Relaxed structures from a DFT study of these cases:
- a 2-atom Rh cluster on θ-TaN(0001), with a full layer of NH in the places of the next N
- a single Rh adatom on θ-TaN(0001), with a full layer of NH in the places of the next N
- a 3-atom Rh cluster on θ-TaN(0001), with a full layer of NH in the places of the next N
- a 4-atom Rh cluster on θ-TaN(0001), with a full layer of NH in the places of the next N
- a 5-atom Rh cluster on θ-TaN(0001), with a full layer of NH in the places of the next N
- a 6-atom Rh cluster on θ-TaN(0001), with a full layer of NH in the places of the next N

They can include metastable forms and reference structures, such as a clean host or a free molecule. Learned potentials proposed many of the starting structures, and made any amorphous part.

A slab (H12N48Rh3Ta48, net moment 1.4 μB), relaxed in r2SCAN+rVV10 with the first 36 atoms held:
111
Lattice="10.1499 0 0 -5.0749 8.79 0 0 0 29.4" pbc="T T F"
Ta 0 0 2
Ta 5.075 0 2
Ta 2.537 1.465 2
Ta 7.612 1.465 2
Ta 0 2.93 2
Ta 5.075 2.93 2
Ta -2.538 4.395 2
Ta 2.537 4.395 2
Ta 0 5.86 2
Ta 5.075 5.86 2
Ta -2.538 7.325 2
Ta 2.537 7.325 2
N 3.383 0 3.44
N 8.458 0 3.44
N 0.846 1.465 3.44
N 5.921 1.465 3.44
N -1.692 2.93 3.44
N 3.383 2.93 3.44
N 0.846 4.395 3.44
N 5.921 4.395 3.44
N -1.692 5.86 3.44
N 3.383 5.86 3.44
N -4.229 7.325 3.44
N 0.846 7.325 3.44
Ta 0 0 4.88
Ta 5.075 0 4.88
Ta 2.537 1.465 4.88
Ta 7.612 1.465 4.88
Ta 0 2.93 4.88
Ta 5.075 2.93 4.88
Ta -2.538 4.395 4.88
Ta 2.537 4.395 4.88
Ta 0 5.86 4.88
Ta 5.075 5.86 4.88
Ta -2.538 7.325 4.88
Ta 2.537 7.325 4.88
N 3.38 0.002 6.315
N 8.46 0.004 6.321
N 0.847 1.464 6.32
N 5.924 1.467 6.315
N 3.378 2.93 6.321
N 8.456 2.93 6.32
N 0.847 4.396 6.32
N 5.924 4.393 6.315
N -1.69 5.856 6.321
N 3.38 5.858 6.315
N -4.229 7.329 6.315
N 0.846 7.322 6.315
Ta 0.002 0 7.779
Ta 5.075 0 7.754
Ta 2.536 1.463 7.779
Ta 7.611 1.467 7.779
Ta 0 2.93 7.757
Ta 5.068 2.93 7.763
Ta 2.536 4.397 7.779
Ta 7.611 4.393 7.779
Ta 0.002 5.86 7.779
Ta 5.075 5.86 7.754
Ta -2.534 7.32 7.763
Ta 2.54 7.33 7.763
N 8.469 0.018 9.2
N 0.856 1.446 9.18
N 5.919 1.478 9.169
N 3.362 2.93 9.2
N 8.436 2.93 9.18
N 0.856 4.414 9.18
N 5.919 4.382 9.169
N -1.681 5.842 9.2
N 3.372 5.867 9.169
N -4.218 7.331 9.169
N 0.857 7.32 9.169
N -1.703 8.783 9.169
Ta 0 2.93 10.541
Ta 5.075 0 10.587
Ta 5.04 2.93 10.609
Ta 5.075 5.86 10.586
Ta -2.521 7.295 10.609
Ta 2.554 7.355 10.609
Ta 2.536 1.411 10.711
Ta 7.566 1.493 10.711
Ta 2.536 4.449 10.711
Ta 7.566 4.367 10.711
Ta 0.048 5.886 10.711
Ta -5.028 8.764 10.711
N 5.84 1.437 11.85
N 5.839 4.423 11.85
N 3.448 5.916 11.85
N 5.937 7.241 11.85
N 0.862 7.409 11.85
N -1.627 8.734 11.85
N 3.429 2.93 12
N -1.715 5.9 12
N 3.36 8.75 12
N 1.152 0.934 12.466
N 7.845 2.93 12.466
N 1.152 4.926 12.466
Rh -0.721 1.682 12.69
Rh 1.441 2.93 12.69
Rh -0.721 4.178 12.69
H 5.81 1.373 12.86
H 3.904 2.93 12.899
H 5.81 4.487 12.86
H 3.518 5.909 12.86
H -1.952 6.311 12.899
H 5.896 7.183 12.86
H 0.821 7.467 12.86
H 3.123 8.339 12.899
H -1.557 8.741 12.86
H 1.525 0.288 13.152
H 7.098 2.93 13.152
H 1.525 5.573 13.152

A slab (H12N48Rh3Ta48, net moment 0.9 μB), relaxed in RPBE with the first 36 atoms held:
111
Lattice="10.1499 0 0 -5.0749 8.79 0 0 0 29.4" pbc="T T F"
Ta 0 0 2
Ta 5.075 0 2
Ta 2.537 1.465 2
Ta 7.612 1.465 2
Ta 0 2.93 2
Ta 5.075 2.93 2
Ta -2.538 4.395 2
Ta 2.537 4.395 2
Ta 0 5.86 2
Ta 5.075 5.86 2
Ta -2.538 7.325 2
Ta 2.537 7.325 2
N 3.383 0 3.44
N 8.458 0 3.44
N 0.846 1.465 3.44
N 5.921 1.465 3.44
N -1.692 2.93 3.44
N 3.383 2.93 3.44
N 0.846 4.395 3.44
N 5.921 4.395 3.44
N -1.692 5.86 3.44
N 3.383 5.86 3.44
N -4.229 7.325 3.44
N 0.846 7.325 3.44
Ta 0 0 4.88
Ta 5.075 0 4.88
Ta 2.537 1.465 4.88
Ta 7.612 1.465 4.88
Ta 0 2.93 4.88
Ta 5.075 2.93 4.88
Ta -2.538 4.395 4.88
Ta 2.537 4.395 4.88
Ta 0 5.86 4.88
Ta 5.075 5.86 4.88
Ta -2.538 7.325 4.88
Ta 2.537 7.325 4.88
N 3.38 0.001 6.336
N 8.46 0.003 6.342
N 0.846 1.464 6.341
N 5.923 1.467 6.336
N 3.379 2.93 6.342
N 8.457 2.93 6.341
N 0.846 4.396 6.341
N 5.923 4.393 6.336
N -1.69 5.857 6.342
N 3.38 5.859 6.336
N -4.229 7.328 6.336
N 0.846 7.322 6.336
Ta 0.002 0.001 7.822
Ta 5.075 0 7.798
Ta 2.535 1.464 7.822
Ta 7.612 1.467 7.822
Ta 0 2.93 7.804
Ta 5.069 2.93 7.806
Ta 2.535 4.396 7.822
Ta 7.612 4.393 7.822
Ta 0.002 5.859 7.822
Ta 5.075 5.86 7.798
Ta -2.535 7.32 7.806
Ta 2.54 7.33 7.806
N 0.853 1.451 9.242
N 5.922 1.478 9.235
N 8.442 2.93 9.242
N 0.853 4.409 9.242
N 5.922 4.381 9.235
N 3.371 5.866 9.235
N -4.218 7.333 9.235
N 0.857 7.317 9.235
N -1.704 8.784 9.235
N 8.469 0.019 9.263
N 3.361 2.93 9.263
N -1.681 5.841 9.263
Ta 5.075 0 10.666
Ta 0 2.93 10.652
Ta 5.042 2.93 10.692
Ta 5.075 5.86 10.666
Ta -2.521 7.297 10.692
Ta 2.554 7.353 10.692
Ta 2.522 1.423 10.804
Ta 7.583 1.5 10.804
Ta 2.521 4.437 10.804
Ta 7.583 4.36 10.804
Ta 0.044 5.867 10.804
Ta -5.031 8.783 10.804
N 5.842 1.433 11.952
N 5.842 4.426 11.952
N 3.45 5.912 11.952
N 5.932 7.241 11.952
N 0.858 7.409 11.952
N -1.625 8.738 11.952
N 3.436 2.93 12.116
N -1.719 5.906 12.116
N 3.356 8.744 12.116
N 1.158 0.924 12.624
N 7.833 2.93 12.624
N 1.158 4.936 12.624
Rh -0.724 1.677 12.854
Rh 1.447 2.93 12.854
Rh -0.724 4.183 12.854
H 5.798 1.365 12.966
H 3.913 2.93 13.02
H 5.798 4.495 12.966
H 3.531 5.917 12.966
H -1.957 6.318 13.02
H 5.896 7.169 12.966
H 0.821 7.481 12.966
H 3.118 8.332 13.02
H -1.544 8.734 12.966
H 1.537 0.268 13.307
H 7.076 2.93 13.307
H 1.537 5.592 13.308

A slab (H12N48Rh5Ta48), relaxed in PBEsol with the first 36 atoms held:
113
Lattice="10.1499 0 0 -5.0749 8.79 0 0 0 29.4" pbc="T T F"
Ta 0 0 2
Ta 5.075 0 2
Ta 2.537 1.465 2
Ta 7.612 1.465 2
Ta 0 2.93 2
Ta 5.075 2.93 2
Ta -2.538 4.395 2
Ta 2.537 4.395 2
Ta 0 5.86 2
Ta 5.075 5.86 2
Ta -2.538 7.325 2
Ta 2.537 7.325 2
N 3.383 0 3.44
N 8.458 0 3.44
N 0.846 1.465 3.44
N 5.921 1.465 3.44
N -1.692 2.93 3.44
N 3.383 2.93 3.44
N 0.846 4.395 3.44
N 5.921 4.395 3.44
N -1.692 5.86 3.44
N 3.383 5.86 3.44
N -4.229 7.325 3.44
N 0.846 7.325 3.44
Ta 0 0 4.88
Ta 5.075 0 4.88
Ta 2.537 1.465 4.88
Ta 7.612 1.465 4.88
Ta 0 2.93 4.88
Ta 5.075 2.93 4.88
Ta -2.538 4.395 4.88
Ta 2.537 4.395 4.88
Ta 0 5.86 4.88
Ta 5.075 5.86 4.88
Ta -2.538 7.325 4.88
Ta 2.537 7.325 4.88
N 3.383 0.006 6.31
N 8.463 -0.001 6.319
N 0.844 1.463 6.326
N 5.921 1.465 6.307
N -1.688 2.926 6.31
N 3.374 2.928 6.314
N 0.844 4.391 6.318
N 5.918 4.394 6.299
N -1.685 5.863 6.304
N 3.378 5.859 6.311
N -4.232 7.336 6.311
N 0.848 7.322 6.314
Ta 5.08 0.001 7.748
Ta 5.065 2.93 7.739
Ta -2.537 4.401 7.726
Ta 5.074 5.866 7.735
Ta -2.532 7.331 7.739
Ta 0 0.002 7.797
Ta 2.53 1.465 7.778
Ta 7.615 1.461 7.753
Ta -0.002 2.922 7.774
Ta 2.528 4.392 7.768
Ta 0.009 5.857 7.765
Ta 2.543 7.327 7.762
N 8.439 2.931 9.127
N 5.907 4.392 9.116
N -1.66 5.871 9.133
N 3.399 0.014 9.154
N 8.458 0.002 9.209
N 0.834 1.457 9.216
N 5.924 1.484 9.151
N 3.358 2.927 9.181
N 0.829 4.383 9.192
N 3.372 5.858 9.151
N -4.216 7.326 9.151
N 0.87 7.306 9.181
Ta -2.57 4.45 10.543
Ta 5.105 0.01 10.593
Ta 7.569 1.509 10.607
Ta 5.05 2.952 10.563
Ta 5.077 5.857 10.56
Ta -2.486 7.323 10.559
Ta 2.555 7.296 10.63
Ta 2.55 1.398 10.701
Ta -0.117 2.888 10.664
Ta 2.53 4.414 10.653
Ta 0.036 5.846 10.674
Ta -5.027 8.725 10.809
N 8.218 3.087 11.804
N 5.883 4.42 11.787
N 3.439 5.831 11.825
N -4.088 7.183 11.813
N -1.588 8.731 11.831
N -1.693 5.906 11.865
N 0.849 7.419 11.932
N 5.778 1.539 11.973
N 3.428 2.966 11.957
N 1.082 4.851 12.404
N 1.286 0.912 12.497
Rh 7.329 0.086 12.709
Rh 1.493 2.9 12.674
N 4.062 8.283 12.692
H 5.161 1.583 12.792
H 5.964 4.45 12.812
H 3.473 5.783 12.844
H -4.025 7.038 12.823
H 3.904 3.12 12.856
H -1.911 6.076 12.857
H 0.501 7.17 12.865
H -1.542 8.672 12.851
Rh -0.574 1.362 13.042
Rh -0.67 4.071 13.059
H 1.491 5.525 13.066
H 1.719 0.253 13.152
H 4.392 7.555 13.34
Rh 7.365 2.589 13.453
H -1.805 3.516 14.409

A slab (H12N48Rh5Ta48, net moment 1.5 μB), relaxed in PBEsol with the first 36 atoms held:
113
Lattice="10.1499 0 0 -5.0749 8.79 0 0 0 29.4" pbc="T T F"
Ta 0 0 2
Ta 5.075 0 2
Ta 2.537 1.465 2
Ta 7.612 1.465 2
Ta 0 2.93 2
Ta 5.075 2.93 2
Ta -2.538 4.395 2
Ta 2.537 4.395 2
Ta 0 5.86 2
Ta 5.075 5.86 2
Ta -2.538 7.325 2
Ta 2.537 7.325 2
N 3.383 0 3.44
N 8.458 0 3.44
N 0.846 1.465 3.44
N 5.921 1.465 3.44
N -1.692 2.93 3.44
N 3.383 2.93 3.44
N 0.846 4.395 3.44
N 5.921 4.395 3.44
N -1.692 5.86 3.44
N 3.383 5.86 3.44
N -4.229 7.325 3.44
N 0.846 7.325 3.44
Ta 0 0 4.88
Ta 5.075 0 4.88
Ta 2.537 1.465 4.88
Ta 7.612 1.465 4.88
Ta 0 2.93 4.88
Ta 5.075 2.93 4.88
Ta -2.538 4.395 4.88
Ta 2.537 4.395 4.88
Ta 0 5.86 4.88
Ta 5.075 5.86 4.88
Ta -2.538 7.325 4.88
Ta 2.537 7.325 4.88
N 3.385 0.003 6.309
N 8.457 0.001 6.311
N 0.846 1.466 6.312
N 5.923 1.467 6.312
N -1.692 2.93 6.313
N 3.385 2.929 6.312
N 0.845 4.393 6.312
N 5.919 4.395 6.311
N -1.692 5.86 6.309
N 3.382 5.857 6.31
N 0.846 7.324 6.309
N 5.918 7.327 6.309
Ta -2.54 7.328 7.748
Ta -0.001 0.003 7.752
Ta 5.076 0.001 7.754
Ta 2.537 1.465 7.761
Ta 7.615 1.468 7.763
Ta -0.002 2.927 7.76
Ta 5.074 2.931 7.761
Ta 2.537 4.391 7.76
Ta 7.609 4.396 7.757
Ta -0.001 5.859 7.755
Ta 5.073 5.862 7.755
Ta 2.54 7.325 7.754
N -4.229 7.335 9.146
N 3.388 0 9.161
N 0.851 1.463 9.156
N 5.927 1.462 9.172
N 3.381 2.922 9.174
N 8.452 2.935 9.161
N 0.845 4.387 9.163
N 5.91 4.41 9.169
N -1.701 5.868 9.159
N 3.385 5.854 9.163
N 0.847 7.326 9.157
N 3.383 8.789 9.163
Ta -0.004 0.006 10.613
Ta 2.563 1.462 10.641
Ta 7.605 1.471 10.644
Ta 5.075 2.923 10.632
Ta -0.014 2.953 10.631
Ta 2.533 4.388 10.622
Ta 7.593 4.416 10.607
Ta 5.064 5.848 10.648
Ta 0.001 5.86 10.616
Ta -2.526 7.321 10.604
Ta 2.526 7.3 10.597
Ta 0.025 8.788 10.607
N 0.891 1.545 11.835
N -1.677 5.824 11.842
N 0.849 7.313 11.845
N -4.215 7.351 11.81
N 5.916 1.46 11.867
N 3.39 2.966 11.889
N 8.434 2.951 11.922
N 0.852 4.413 11.856
N 5.933 4.367 11.866
N 3.368 5.876 11.919
N -1.701 8.753 11.927
N 3.287 8.762 11.895
H 4.112 0.023 12.657
H 8.203 3.365 12.836
H 3.094 8.244 12.78
H 5.974 1.468 12.887
H 3.529 3.059 12.909
H 0.817 4.38 12.879
H 5.929 4.414 12.9
H 3.053 5.594 12.875
H -1.712 5.877 12.867
H 0.869 7.282 12.866
Rh -0.733 1.335 13.045
Rh -3.16 8.021 13.325
Rh 4.929 6.501 13.441
Rh 1.699 1.622 13.595
H 6.243 6.754 14.448
Rh 5.025 8.669 14.767
H 4.278 6.165 14.863

A slab (H12N48Rh5Ta48), relaxed in PBEsol with the first 36 atoms held:
113
Lattice="10.1499 0 0 -5.0749 8.79 0 0 0 29.4" pbc="T T F"
Ta 0 0 2
Ta 5.075 0 2
Ta 2.537 1.465 2
Ta 7.612 1.465 2
Ta 0 2.93 2
Ta 5.075 2.93 2
Ta -2.538 4.395 2
Ta 2.537 4.395 2
Ta 0 5.86 2
Ta 5.075 5.86 2
Ta -2.538 7.325 2
Ta 2.537 7.325 2
N 3.383 0 3.44
N 8.458 0 3.44
N 0.846 1.465 3.44
N 5.921 1.465 3.44
N -1.692 2.93 3.44
N 3.383 2.93 3.44
N 0.846 4.395 3.44
N 5.921 4.395 3.44
N -1.692 5.86 3.44
N 3.383 5.86 3.44
N -4.229 7.325 3.44
N 0.846 7.325 3.44
Ta 0 0 4.88
Ta 5.075 0 4.88
Ta 2.537 1.465 4.88
Ta 7.612 1.465 4.88
Ta 0 2.93 4.88
Ta 5.075 2.93 4.88
Ta -2.538 4.395 4.88
Ta 2.537 4.395 4.88
Ta 0 5.86 4.88
Ta 5.075 5.86 4.88
Ta -2.538 7.325 4.88
Ta 2.537 7.325 4.88
N 3.381 0.001 6.312
N 8.459 0 6.309
N 0.846 1.464 6.31
N 5.921 1.466 6.31
N -1.691 2.929 6.31
N 3.383 2.93 6.311
N 0.846 4.395 6.31
N 5.922 4.395 6.311
N -1.692 5.861 6.311
N 3.384 5.857 6.309
N -4.229 7.322 6.311
N 0.844 7.326 6.309
Ta 2.537 7.32 7.748
Ta 5.072 0 7.755
Ta 2.536 1.469 7.763
Ta 7.612 1.462 7.755
Ta 0.003 2.93 7.754
Ta 5.072 2.93 7.76
Ta -2.536 4.394 7.761
Ta 2.533 4.396 7.756
Ta 0 5.859 7.754
Ta 5.076 5.855 7.759
Ta -2.537 7.323 7.761
Ta -5.071 8.786 7.754
N 0.845 4.404 9.144
N 3.372 5.85 9.139
N 3.38 0.009 9.174
N 0.85 1.458 9.156
N 5.913 1.464 9.16
N -1.687 2.925 9.159
N 3.378 2.94 9.171
N 5.926 4.387 9.164
N -1.678 5.864 9.176
N -4.222 7.317 9.164
N 0.838 7.322 9.159
N 3.387 8.776 9.158
Ta 5.057 0.022 10.611
Ta 2.536 1.464 10.639
Ta 7.604 1.457 10.614
Ta -0.011 2.911 10.615
Ta 5.081 2.93 10.611
Ta -2.528 4.381 10.626
Ta 2.533 4.419 10.64
Ta 5.091 5.846 10.648
Ta -0.009 5.899 10.636
Ta -2.525 7.329 10.629
Ta 2.539 7.328 10.612
Ta 5.085 8.759 10.597
N 8.495 0.037 11.835
N 8.439 2.901 11.837
N 0.783 4.361 11.808
N 3.457 5.915 11.818
N 3.389 0.004 11.868
N 0.837 1.43 11.903
N 5.922 1.476 11.851
N 3.366 2.934 11.917
N 5.934 4.38 11.857
N -1.667 5.796 11.94
N -4.218 7.335 11.856
N 0.903 7.335 11.929
H 0.532 8.002 12.64
H 0.502 1.019 12.79
H 3.835 3.046 12.828
H -2.071 6.157 12.821
H 3.356 0.069 12.888
H 5.972 1.528 12.87
H -1.598 2.939 12.862
H 5.957 4.408 12.879
H 5.838 7.335 12.874
H 3.389 8.78 12.86
Rh 1.494 3.067 13.138
Rh 2.307 6.417 13.271
Rh 0.004 5.272 13.418
H -1.185 4.393 14.481
H 3.194 5.903 14.636
Rh 1.9 4.674 14.951
Rh -0.109 3.275 15.066

A slab (H12N48Rh6Ta48), relaxed in PBEsol with the first 36 atoms held:
114
Lattice="10.1499 0 0 -5.0749 8.79 0 0 0 29.4" pbc="T T F"
Ta 0 0 2
Ta 5.075 0 2
Ta 2.537 1.465 2
Ta 7.612 1.465 2
Ta 0 2.93 2
Ta 5.075 2.93 2
Ta -2.538 4.395 2
Ta 2.537 4.395 2
Ta 0 5.86 2
Ta 5.075 5.86 2
Ta -2.538 7.325 2
Ta 2.537 7.325 2
N 3.383 0 3.44
N 8.458 0 3.44
N 0.846 1.465 3.44
N 5.921 1.465 3.44
N -1.692 2.93 3.44
N 3.383 2.93 3.44
N 0.846 4.395 3.44
N 5.921 4.395 3.44
N -1.692 5.86 3.44
N 3.383 5.86 3.44
N -4.229 7.325 3.44
N 0.846 7.325 3.44
Ta 0 0 4.88
Ta 5.075 0 4.88
Ta 2.537 1.465 4.88
Ta 7.612 1.465 4.88
Ta 0 2.93 4.88
Ta 5.075 2.93 4.88
Ta -2.538 4.395 4.88
Ta 2.537 4.395 4.88
Ta 0 5.86 4.88
Ta 5.075 5.86 4.88
Ta -2.538 7.325 4.88
Ta 2.537 7.325 4.88
N 3.383 0 6.308
N 0.846 1.464 6.31
N 5.922 1.464 6.307
N -1.691 2.931 6.308
N 3.381 2.93 6.309
N 0.846 4.397 6.31
N 5.92 4.396 6.309
N -1.691 5.86 6.309
N 3.381 5.861 6.311
N 0.846 7.325 6.311
N 5.919 7.324 6.309
N 3.384 8.789 6.31
Ta 5.071 2.926 7.75
Ta 0.002 0 7.759
Ta 5.073 0.002 7.755
Ta 2.537 1.464 7.755
Ta 7.612 1.465 7.752
Ta 0.001 2.933 7.757
Ta 2.536 4.394 7.76
Ta 7.61 4.394 7.754
Ta 0.002 5.865 7.761
Ta 5.072 5.859 7.757
Ta -2.538 7.325 7.753
Ta 2.538 7.327 7.763
N 5.912 1.457 9.139
N 3.378 2.923 9.144
N 8.455 2.933 9.148
N 0.853 1.46 9.164
N 0.853 4.408 9.164
N 5.908 4.393 9.16
N -1.693 5.867 9.165
N 3.383 5.858 9.169
N 0.845 7.343 9.174
N 5.917 7.318 9.159
N -1.688 8.788 9.154
N 3.391 8.788 9.161
Ta 2.54 1.451 10.63
Ta 7.636 1.472 10.615
Ta 0 2.944 10.606
Ta 5.067 2.93 10.625
Ta 7.61 4.39 10.61
Ta 5.059 5.844 10.614
Ta -0.008 5.872 10.623
Ta -2.553 7.295 10.623
Ta 2.541 7.347 10.632
Ta -5.065 8.788 10.627
Ta 5.085 0.02 10.652
Ta 2.528 4.41 10.651
N 8.474 0.014 11.848
N 6.019 1.508 11.789
N 3.366 2.945 11.787
N -1.674 2.951 11.835
N -1.676 5.809 11.839
N 0.794 1.516 11.853
N 0.803 4.394 11.856
N 5.952 4.415 11.86
N 3.382 5.891 11.862
N -4.243 7.35 11.941
N 0.848 7.31 11.914
N -1.721 8.717 11.857
H 5.467 6.733 12.658
H 8.437 0.058 12.868
H 0.718 1.43 12.875
H 8.449 2.939 12.856
H 0.749 4.402 12.878
H 5.99 4.439 12.892
H 3.358 5.804 12.881
H -1.702 5.882 12.862
H 1.093 7.082 12.898
Rh -2.924 8.147 13.335
Rh 5.333 2.179 13.434
Rh -0.409 8.59 13.423
Rh 2.859 2.72 13.583
H 4.166 3.401 14.36
H 0.531 8.225 14.899
H -3.421 8.698 14.938
Rh 3.117 0.885 15.065
Rh 5.482 0.966 15.577
